Calculated properties

Cd₃ZnTeS₃ in Pmm2 by DFT (PBEsol) -> volume 25.4 Å³/atom
Sc₂PdCuAl₄ in Amm2 by PET-MAD-S 1.6 (machine-learned potential) -> bulk modulus 95 GPa